Computed values

- CF3 on 1 ML fcc-site H preadsorbed on Ru(0001), adsorbed without dissociation, 0.99/nm²: vdW-DF2 (remark: not checked against measurements; at best metastable, as a reacted form is lower in r2SCAN+rVV10) energy of adsorption, negative when adsorption is favorable -1.25 eV
- O2 adsorbed on bare Si0.5Ge0.5(100), with buckled dimers (p(2×2)), coverage 0.82 per nm², intact: HSE06-D3//r²SCAN+rVV10 (remark: the same calculation in r2SCAN+rVV10 missed its lab check; one random arrangement of the alloy; at best metastable, as a reacted form is lower in r2SCAN+rVV10) energy of adsorption, negative when adsorption is favorable -2.18 eV
- NH2(ads) on dehydrated amorphous SiO2, 1.4 free OH per 100 Å², strained Si exposed, adsorbed without dissociation, 0.69/nm²: r²SCAN+rVV10 (remark: this method missed its lab check; one small patch, and a learned potential made the glass; the surface is metastable, as it has a lower form) energy of adsorption, negative when adsorption is favorable -1.50 eV
- cyclo[CH2CH2CH2CHCH] adsorbed on Ni/Si-terminated NiSi(010) (axes b < a < c): optB88-vdW//rev-vdW-DF2 (remark: the same calculation in rev-vdW-DF2 missed its lab check) E_ad (negative = bound) -1.93 eV, reaction energy of formation from gaseous CH4 and gaseous H2 2.87 eV
- SiH2Cl2 adsorbed on bare monoclinic ZrO2(-111), coverage 0.75 per nm², intact: RPBE-D3//r²SCAN+rVV10 (remark: not checked against measurements; at best metastable, as a reacted form is lower in r2SCAN+rVV10) energy of adsorption, negative when adsorption is favorable -1.02 eV
- HfF4 adsorbate on a clean Cu2O(111) substrate, adsorbed without dissociation, 0.81/nm²: r²SCAN+rVV10 (remark: not checked against measurements; distant slab atoms move, so it may depend on the cell's size; the surface is metastable, as it has a lower form) energy of adsorption, negative when adsorption is favorable -2.31 eV
- SiF2I2* on Si-terminated IrSi(011) (setting with b < a < c): rev-vdW-DF2 (remark: this method missed its lab check) E_ad (negative = bound) -0.62 eV, energy of formation from HF(g), SiH4(g), HI(g) and H2(g) -4.38 eV
- SiF3I on Si-terminated NiSi2(111): rev-vdW-DF2 (remark: this method missed its lab check) E_ad (negative = bound) -0.33 eV, energy of formation from HF(g), SiH4(g), HI(g) and H2(g) -4.76 eV
- EtCpH on Mo(110), EtCpH: 1-ethylcyclopentadiene: RPBE//rev-vdW-DF2 (remark: the same calculation in rev-vdW-DF2 missed its lab check) E_ad (negative = bound) -0.81 eV, reaction energy of formation from gaseous CH4 and gaseous H2 7.14 eV
- H2O2 adsorbed on the amorphous InGaZnO4 surface carrying 6.9 OH per square nanometre, adsorbed without dissociation, 0.86/nm²: RPBE-D3//r²SCAN+rVV10 (remark: not checked against measurements; one small patch, and a learned potential made the glass; the surface is metastable, as it has a lower form) energy of adsorption, negative when adsorption is favorable -0.82 eV
- adsorbed H2S on bare amorphous Al2O3, adsorbed without dissociation, 0.90/nm²: rev-vdW-DF2//r²SCAN+rVV10 (remark: not checked against measurements; one small patch, and a learned potential made the glass; at best metastable, as a reacted form is lower in r2SCAN+rVV10) energy of adsorption, negative when adsorption is favorable -0.81 eV
- Mo(CO)6/Si(100)-(2×1)-Cl (one Cl bonded to each dimer atom), adsorbed without dissociation, 0.85/nm²: RPA+rSE@PBEsol//r²SCAN+rVV10 (remark: not checked against measurements) energy of adsorption, negative when adsorption is favorable -0.31 eV
- H2O adsorbed on bare Cu(110), coverage 0.93 per nm², intact: vdW-DF2 (remark: the same calculation in r2SCAN+rVV10 missed its lab check) energy of adsorption, negative when adsorption is favorable -0.35 eV
- EtSH adsorbed on θ-TaN(0001), with a full layer of NH in the places of the next N, adsorbed without dissociation, 1.12/nm²: vdW-DF2 (remark: not checked against measurements; an idealized termination) energy of adsorption, negative when adsorption is favorable -0.37 eV
- MeNH2 adsorbed on fluorinated monoclinic HfO2(-111), with 18.3 F per nm², adsorbed without dissociation, 0.76/nm²: RPBE-D3//r²SCAN+rVV10 (remark: not checked against measurements; the surface is metastable, as it has a lower form; a bond of the surface opens) energy of adsorption, negative when adsorption is favorable -1.29 eV
- SiMe3(NHSiMe3) adsorbed on bare AlN(10-10), adsorbed without dissociation, 0.59/nm²: rev-vdW-DF2//r²SCAN+rVV10 (remark: not checked against measurements; at best metastable, as a reacted form is lower in r2SCAN+rVV10) energy of adsorption, negative when adsorption is favorable -1.90 eV
- NH3 adsorbed on bare β-Mo2N(001), coverage 0.69 per nm², intact: r²SCAN+rVV10 (remark: this method missed its lab check; the surface is metastable, as it has a lower form) energy of adsorption, negative when adsorption is favorable -1.30 eV
- bare m-WO3(001) with adsorbed MoOCl4, adsorbed without dissociation, 0.92/nm²: rev-vdW-DF2//r²SCAN+rVV10 (remark: not checked against measurements) energy of adsorption, negative when adsorption is favorable -0.96 eV
- hexafluoroacetylacetone (enol) adsorbed on β-Si3N4(0001) with 6.0 F and 6.0 NH per nm², coverage 0.67 per nm², intact: RPBE-D3//r²SCAN+rVV10 (remark: not checked against measurements) energy of adsorption, negative when adsorption is favorable -0.43 eV
- NbBr3 adsorbed on Si-terminated NbSi2(10-12): optB88-vdW//rev-vdW-DF2 (remark: the same calculation in rev-vdW-DF2 missed its lab check; the surface itself rearranges) E_ad (negative = bound) -4.50 eV, formation energy with Nb(s), HBr(g) and H2(g) as reference states -5.11 eV
- AlMe2(OiPr) adsorbed on fluorinated β-Ga2O3(010), with 2.9 terminal F and 8.7 bridging F per nm², coverage 0.73 per nm², intact: ωB97M-V//r²SCAN+rVV10 (remark: not checked against measurements; counts from the monomer, though the vapour can be largely dimers; the surface is metastable, as it has a lower form; at best metastable, as a reacted form is lower in r2SCAN+rVV10; a bond of the surface opens) energy of adsorption, negative when adsorption is favorable -3.30 eV
- hydroxylated wurtzite ZnO(10-10) with 3.0 terminal OH, 3.0 bridging OH and 3.0 H2O per nm², with Si2H6 adsorbed, adsorbed without dissociation, 0.75/nm²: RPBE-D3//r²SCAN+rVV10 (remark: not checked against measurements) energy of adsorption, negative when adsorption is favorable -0.48 eV
- N2 adsorbed on Hf/N-terminated HfN(100): r²SCAN+rVV10//rev-vdW-DF2 (remark: the same calculation in rev-vdW-DF2 missed its lab check; the program warned about an electronic state) E_ad (negative = bound) -0.78 eV, reaction energy of formation from gaseous NH3 and gaseous H2 1.21 eV
- W(110) with adsorbed W(CH3)6: r²SCAN+rVV10//rev-vdW-DF2 (remark: the same calculation in rev-vdW-DF2 missed its lab check) E_ad (negative = bound) -1.05 eV, formation energy with W(s), CH4(g) and H2(g) as reference states 6.45 eV